First-principles data

[rev-vdW-DF2] α-cristobalite SiO2(101) with 4.9 single silanols per nm², band of the rock of CH3 bonded to O (4 modes per cell) at the reacting site after the step O-Hf(OMe)3* + H2O → O-Hf(OH)(OMe)2* + MeOH (earlier: Hf(OMe)4 monomer binds at O-H and loses OMe as MeOH), 1.6 nm² cell (remark: such values missed their lab check in r2SCAN+rVV10; the product may have lower forms): harmonic band position averaged over modes with intensities as weights = 1143 1/cm